Compound; Symmetry; System; Functional; Lattice constant a [Å]; Lattice constant c [Å]; Mean distance from the doped site to its 3 nearest neighbours [Å]; Change in volume per atom [%]
Nb5WC3; P3m1; Cr substituting for W, 1 in 4; r2SCAN meta-GGA; 3.113; 14.71; 2.043; -0.655